First-principles data

crystal, symmetry, system, method, remark, result
FeIn7Pt4, Immm, dopants close together, DFT (PBEsol), -, electronic density of states near the Fermi level (within about 0.4 eV) 0.527 states/eV per atom; spin polarisation in the vicinity of the Fermi level -33.88 %; net spin magnetic moment per cell 6.016 Bohr magnetons; largest local spin magnetic moment μ_spin 3.110 Bohr magnetons
Al2As3Ga3P2, Cm, "neutral aluminum-on-arsenic antisite defect (AlAs) (next to 3 Al and 1 Ga), 30-atom supercell, referenced to the pure elements", r2SCAN meta-GGA, -, ΔEf 3.92 eV
Ti2Al, Pnma, -, MS-B86bl, doubtful: it includes the strain energy of another functional's geometry, formation enthalpy -0.30 eV/atom
PtY5Zn4 (101) surface, P4/mmm, slab thickness = 10.4 Å, HSEsol, -, electron work function 3.38 eV
Ba2BrC2, C2/c, -, r2SCAN meta-GGA, "doubtful: the average over energy may be far from the value at the Fermi level itself, and can even change the other way", electronic density of states near the Fermi level (within about 0.4 eV) 0.367 states/eV per atom
InTi3, Pm-3n, -, r2SCAN meta-GGA, -, lattice parameter along the a axis 5.233 angstrom
Bi2Sc6Zn, P-62m, -, SevenNet-l3i5 (machine-learned potential), -, formation enthalpy -0.47 eV/atom
CaNRh, P42/mmc, "neutral vacant nitrogen site (VN), 24-atom supercell, referenced to the pure elements", r2SCAN+SOC, -, ΔEf 3.21 eV
Ba5Ca, Amm2, -, DFT (PBEsol), -, volume 54.4 A^3/atom
CsPdRbS2, Imm2, -, HSE06 hybrid DFT, -, theoretical E_gap 2.22 eV
Cd2Pb2S3Te (010) surface, Cm, slab thickness = 10.2 Å, PET-MAD-S 1.6 (machine-learned potential), "doubtful: the cells may differ in a second way, such as a distortion that only some of them made, so their differences needn't come from the stated change", specific surface energy 0.34 J/m²
Nb2Ta8Zr, -, "thin film exposing the (001) face, roughly 7 angstroms thick, using the ordered phase's crystallographic axes", HSE06 hybrid DFT, -, electronic density of states near the Fermi level (within about 0.2 eV) 0.777 states/eV per atom
zinc metasilicate (11-20) surface, R3m, slab thickness = 11.0 Å, optPBE-vdW, -, theoretical Eg^dir 2.954 eV
RbNiBr3, P63/mmc, "(10-10) surface, 12.5 Å film", WC, not the ground state, conduction band minimum below the vacuum level 3.85 eV
Be2Si2P3As, C2, "Te substituting for As, 1 in 6", DFT (PBEsol), -, energy of substitution 1.24 eV
AuCa3Pd2 (110) surface, P4/mmm, slab thickness = 7.4 Å, r2SCAN+SOC, -, electronic density of states near the Fermi level (within about 0.2 eV) 0.324 states/eV per atom
EuIn4, -, "(110) film, about 9 Å thick, with Mg for the outermost In", HSE06 hybrid DFT, -, spin polarisation in the vicinity of the Fermi level 5.12 %; largest local spin magnetic moment μ_spin 7.027 Bohr magnetons
Pd2PtSc4Zn, R-3m, "hafnium-for-scandium substitution (HfSc) (14-fold site), 1 in every 16 substituted", DFT (PBEsol), -, electronic density of states near the Fermi level (within about 0.4 eV) 0.760 states/eV per atom
Al3IrMg2, R-3m, -, r2SCAN meta-GGA, -, electronic density of states near the Fermi level (within about 0.4 eV) 0.349 states/eV per atom
pentatitanium trisilicide, P63/mcm, "iron-for-silicon substitution (FeSi), 1 in every 12 substituted", SOGGA11, -, electronic density of states near the Fermi level (within about 0.4 eV) 0.906 states/eV per atom
Ga6NZr10 (10-11) surface, P-31m, slab thickness = 8.7 Å, r2SCAN meta-GGA, -, electronic density of states near the Fermi level (within about 0.2 eV) 0.879 states/eV per atom
Ag3PSe4, Pmn21, "carbon-for-phosphorus substitution (CP), 1 in every 4 substituted", r2SCAN meta-GGA, -, theoretical maximum gap around the Fermi energy 0.809 eV; theoretical highest occupied to lowest unoccupied eigenvalue gap 0.000 eV
GaSeTe, P1, -, HSEsol, -, theoretical E_gap 1.42 eV
BaGa4Ir2Pd (11-20) surface, R-3m, slab thickness = 10.6 Å, DFT (PBEsol), -, specific surface energy 1.19 J/m²